Simulation summary

[DFT (r2SCAN)] Ca4CuAuN2 (calcium copper gold nitride) [Amm2, No. 38]: nearest neighbours (Ca–N) = 2.39 Å, nearest neighbours (Cu–Au) = 2.66 Å
[r2SCAN+rVV10] TlGaZrCl6 [P-31c]: nearest neighbours (Zr–Cl) = 2.48 Å, nearest neighbours (Ga–Cl) = 2.93 Å, nearest neighbours (Tl–Cl) = 3.14 Å
[r2SCAN+U+rVV10] CrSiF6·4H2O [P21/c]: nearest neighbours (H–O) = 0.98 Å, nearest neighbours (Si–F) = 1.67 Å, nearest neighbours (H–F) = 1.69 Å, nearest neighbours (Cr–O) = 2.04 Å
[r2SCAN+rVV10] Cs2AgCmI6 [Fm-3m, No. 225]: nearest neighbours (Ag–I) = 2.98 Å, nearest neighbours (Cm–I) = 3.05 Å, nearest neighbours (Cs–I) = 4.26 Å
[DFT (r2SCAN)] FeNi2Pt6 [P42/mnm]: nearest neighbours (Fe–Pt) = 2.61 Å, nearest neighbours (Ni–Pt) = 2.62 Å
[DFT (r2SCAN)] Nd-Mg-Ir compound Nd4MgIr [F-43m, No. 216]: nearest neighbours (Nd–Ir) = 2.91 Å, nearest neighbours (Mg–Mg) = 3.14 Å, nearest neighbours (Nd–Mg) = 3.44 Å
[r2SCAN+rVV10] Cs2Ce2ZrSe6 (cesium cerium zirconium selenide) [C2/m, No. 12]: nearest neighbours (Zr–Se) = 2.73 Å, nearest neighbours (Ce–Se) = 2.97 Å, nearest neighbours (Cs–Se) = 3.57 Å
[r2SCAN+rVV10] CuK5TeS2 [P4/mmm, No. 123]: nearest neighbours (Cu–S) = 2.10 Å, nearest neighbours (K–S) = 2.98 Å, nearest neighbours (K–Te) = 3.82 Å
[DFT (r2SCAN)] W-Mo-Rh-Pt compound WMoRhPt [Pmmm, No. 47]: nearest neighbours (Rh–Pt) = 2.72 Å, nearest neighbours (W–Mo) = 2.72 Å
[DFT (r2SCAN)] La3PdO6 (lanthanum palladium oxide) [R-3, No. 148]: nearest neighbours (Pd–O) = 2.08 Å, nearest neighbours (La–O) = 2.40 Å
[DFT (r2SCAN)] Sc6AsP5 [C2/m, No. 12]: nearest neighbours (Sc–P) = 2.64 Å, nearest neighbours (Sc–As) = 2.71 Å
[DFT (r2SCAN)] ZrSnO4 [I41/a]: nearest neighbours (Sn–O) = 1.98 Å, nearest neighbours (Zr–O) = 2.13 Å
[r2SCAN+rVV10] Cs2TlRuI6 (cesium thallium ruthenium iodide) [R-3, No. 148]: nearest neighbours (Ru–I) = 2.72 Å, nearest neighbours (Tl–I) = 3.24 Å, nearest neighbours (Cs–I) = 4.01 Å
[r2SCAN+rVV10] La2Pd2Te (lanthanum palladium telluride) [P4/mbm, No. 127]: nearest neighbours (Pd–Pd) = 2.73 Å, nearest neighbours (La–Pd) = 2.97 Å, nearest neighbours (Pd–Te) = 3.14 Å
[DFT (r2SCAN)] Sc3Np(BO3)4 [C2]: nearest neighbours (B–O) = 1.37 Å, nearest neighbours (Sc–O) = 2.06 Å, nearest neighbours (Np–O) = 2.44 Å
[DFT (r2SCAN)] Sc-Zr-Al compound ScZr2Al [I4/mmm, No. 139]: nearest neighbours (Sc–Al) = 3.06 Å, nearest neighbours (Zr–Zr) = 3.06 Å
[DFT (r2SCAN)] YMgCrS4 (yttrium magnesium chromium sulfide) [Imma, No. 74]: nearest neighbours (Mg–S) = 2.42 Å, nearest neighbours (Cr–S) = 2.45 Å, nearest neighbours (Y–S) = 2.68 Å
[r2SCAN+rVV10] Ca3NiSb3 (calcium nickel antimonide) [C2/m, No. 12]: nearest neighbours (Ni–Sb) = 2.54 Å, nearest neighbours (Sb–Sb) = 3.08 Å, nearest neighbours (Ca–Sb) = 3.10 Å
[DFT (r2SCAN)] K3NaV2O7 (potassium sodium vanadium oxide) [C2/m, No. 12]: nearest neighbours (V–O) = 1.68 Å, nearest neighbours (Na–O) = 2.32 Å, nearest neighbours (K–O) = 2.64 Å
[DFT (r2SCAN)] Ca-Pd compound Ca13Pd2 [P-1, No. 2]: nearest neighbours (Ca–Pd) = 2.82 Å, nearest neighbours (Ca–Ca) = 3.96 Å
[r2SCAN+rVV10] Cd2Cs2Po2S [C2/m, No. 12]: nearest neighbours (Cd–S) = 2.49 Å, nearest neighbours (Cd–Po) = 2.95 Å, nearest neighbours (Cs–S) = 3.41 Å
[r2SCAN+rVV10] CsNaWS4 (cesium sodium tungsten sulfide) [P21/m, No. 11]: nearest neighbours (W–S) = 2.18 Å, nearest neighbours (Na–S) = 2.83 Å, nearest neighbours (Cs–S) = 3.40 Å
[DFT (r2SCAN)] Gd-Tl compound GdTl3 [Pm-3m, No. 221]: nearest neighbours (Gd–Tl) = 3.36 Å
[DFT (r2SCAN)] Sr2Sb2O2Se3 [C2/m, No. 12]: nearest neighbours (Sb–O) = 1.96 Å, nearest neighbours (Sr–O) = 2.48 Å, nearest neighbours (Sb–Se) = 2.83 Å
[r2SCAN+rVV10] NaGeAs3 [P21/m]: nearest neighbours (As–As) = 2.44 Å, nearest neighbours (Ge–As) = 2.50 Å, nearest neighbours (Na–As) = 2.94 Å
[DFT (r2SCAN)] DyNiSb2 (dysprosium nickel antimonide) [P4/nmm, No. 129]: nearest neighbours (Ni–Sb) = 2.53 Å, nearest neighbours (Sb–Sb) = 3.06 Å, nearest neighbours (Dy–Ni) = 3.12 Å
[r2SCAN+rVV10] Ca2Ba2Sb2Se [I4/mmm, No. 139]: nearest neighbours (Ca–Se) = 2.67 Å, nearest neighbours (Ba–Se) = 3.19 Å, nearest neighbours (Ca–Sb) = 3.50 Å
[r2SCAN+rVV10] C13H9CoNO5 [Imma, No. 74]: nearest neighbours (H–C) = 1.08 Å, nearest neighbours (C–O) = 1.26 Å, nearest neighbours (N–O) = 1.33 Å, nearest neighbours (C–C) = 1.38 Å, nearest neighbours (Co–O) = 2.04 Å
[DFT (r2SCAN)] Tb-Pt-In compound Tb2Pt7In16 [Cmmm, No. 65]: nearest neighbours (Pt–In) = 2.73 Å, nearest neighbours (Tb–Pt) = 3.19 Å
[DFT (r2SCAN)] Sc-Ti-Cu compound Sc4TiCu5 [P4/mmm, No. 123]: nearest neighbours (Ti–Cu) = 2.67 Å, nearest neighbours (Sc–Cu) = 2.79 Å
[r2SCAN+rVV10] K4CdAs2 (potassium cadmium arsenide) [R-3m, No. 166]: nearest neighbours (Cd–As) = 2.48 Å, nearest neighbours (K–As) = 3.28 Å
[DFT (r2SCAN)] Zr2ZnN [P63/mmc]: nearest neighbours (Zr–N) = 2.26 Å, nearest neighbours (Zr–Zn) = 2.95 Å